Simulation summary

Task: estimate the PET-OMat-S (machine-learned potential) result for Cu2Hf3Si4 (C2/m, No. 12) (remark: without LO-TO splitting).
Answer: highest Γ-point phonon frequency 439 1/cm

Q: What does r2SCAN give for BaLiBi (P6_3/mmc, No. 194) (remark: without LO-TO splitting)?
A: The highest Γ-point phonon frequency is 312 1/cm.

Q: What does SevenNet-0 (machine-learned potential) give for Ag2UF6 (P-62m) (remark: without LO-TO splitting)?
A: The highest Γ-point phonon frequency is 382 1/cm.

Task: estimate the PBEsol result for HfV5Cr2 (I4/mmm, No. 139) (remark: without LO-TO splitting).
Answer: highest Γ-point phonon frequency 293 1/cm

Task: estimate the PET-OMat-S (machine-learned potential) result for AgMn2GaSe4 (I-42m, No. 121) (remark: not the ground state; without LO-TO splitting).
Answer: highest Γ-point phonon frequency 227 1/cm

Task: estimate the PET-OMat-S (machine-learned potential) result for Fe6InSi (R-3m, No. 166) (remark: without LO-TO splitting).
Answer: highest Γ-point phonon frequency 371 1/cm

Q: What does PET-OMat-S (machine-learned potential) give for Ag3BiSe4 (I-42m, No. 121) (remark: without LO-TO splitting)?
A: The highest Γ-point phonon frequency is 163 1/cm.

Q: What does PBEsol give for Sc3Ir2Mg3 (P-62m) (remark: without LO-TO splitting)?
A: The highest Γ-point phonon frequency is 290 1/cm.

Task: estimate the PBEsol result for KLiTlAs (R3m) (remark: without LO-TO splitting).
Answer: highest Γ-point phonon frequency 391 1/cm

Task: estimate the PET-OMat-S (machine-learned potential) result for CaReSb2 (P4/nmm) (remark: without LO-TO splitting).
Answer: highest Γ-point phonon frequency 206 1/cm

Q: What does EAM (force field) give for Fe3Co3Ni (Fmm2) (remark: without LO-TO splitting)?
A: The highest Γ-point phonon frequency is 314 1/cm.

Q: What does HSE06 give for ZrNiSi3 (Cmmm) (remark: without LO-TO splitting)?
A: The highest Γ-point phonon frequency is 510 1/cm.

Q: What does SevenNet-0 (machine-learned potential) give for IrNi7Ge4 (P-3m1, No. 164) (remark: without LO-TO splitting)?
A: The highest Γ-point phonon frequency is 257 1/cm.

Q: What does SevenNet-l3i5 (machine-learned potential) give for Sc3RuRh2Ga3 (P-62m, No. 189) (remark: without LO-TO splitting)?
A: The highest Γ-point phonon frequency is 249 1/cm.

Task: estimate the PET-OMat-S (machine-learned potential) result for SnHgS2 (P3m1) (remark: without LO-TO splitting).
Answer: highest Γ-point phonon frequency 343 1/cm

Task: estimate the SevenNet-0 (machine-learned potential) result for SrAl2ZrO6 (P4/mmm) (remark: without LO-TO splitting).
Answer: highest Γ-point phonon frequency 846 1/cm

Task: estimate the SevenNet-0 (machine-learned potential) result for Tl3TeO3F3 (R3, No. 146) (remark: doubtful: it relaxed to a cell whose proportions differ from the given one's by over 8%; without LO-TO splitting).
Answer: highest Γ-point phonon frequency 686 1/cm

Q: What does SevenNet-l3i5+D3(BJ) (machine-learned potential) give for Na5FCl4 (I4/mmm, No. 139) (remark: without LO-TO splitting)?
A: The highest Γ-point phonon frequency is 245 1/cm.

Q: What does PET-OMat-S (machine-learned potential) give for BaAgSi6 (P4/mmm, No. 123) (remark: without LO-TO splitting)?
A: The highest Γ-point phonon frequency is 392 1/cm.

Task: estimate the LDA result for Na3ClBr2 (P-3m1, No. 164) (remark: without LO-TO splitting).
Answer: highest Γ-point phonon frequency 228 1/cm

Q: What does r2SCAN give for UTi2 (Fd-3m, No. 227) (remark: without LO-TO splitting)?
A: The highest Γ-point phonon frequency is 289 1/cm.

Q: What does PET-OMat-S (machine-learned potential) give for MgZrPdIn (F-43m, No. 216) (remark: without LO-TO splitting)?
A: The highest Γ-point phonon frequency is 228 1/cm.

Q: What does PBEsol give for Ga2AsBi (I-42d, No. 122) (remark: without LO-TO splitting)?
A: The highest Γ-point phonon frequency is 245 1/cm.

Q: What does r2SCAN give for CsTlIn2Cl4 (P2/m) (remark: without LO-TO splitting)?
A: The highest Γ-point phonon frequency is 154 1/cm.